Computed values

RPBE//rev-vdW-DF2 run on MoO(HCl)(NH)Cl* → MoO(NH)Cl* + HCl* on the Mo/N-terminated β-Mo2N(001) surface (remark: this method puts whole depositions too far uphill) finished: energy change of the surface reaction, each species adsorbed on its own = -0.12 eV